Simulation summary

PaHgBaCl6 [P-31c] by r²SCAN+rVV10 -> spontaneous magnetization 0.035 T
BiSb3Te6 [R-3m] by r²SCAN+rVV10 -> electron eff. mass (ab plane) 0.13 mₑ, electron effective mass along c 0.40 mₑ
GaIn8Ag2 [C2/m] by r²SCAN -> zz component of the Ag electric-field-gradient tensor in its principal axis system 3.82 ×10²¹ V/m², asymmetry parameter η of the Ag EFG tensor 0.32, zz component of the Ga electric-field-gradient tensor in its principal axis system 4.09 ×10²¹ V/m², asymmetry parameter η of the Ga EFG tensor 0.36, modulus of the gallium nuclear quadrupole coupling e²Qq/h 16.9 MHz, Ga NQR frequency ν_NQR (highest line) 8.63 MHz
AlNi2Nd2 [Immm] by r²SCAN -> average volume per atom 20.0 Å3/atom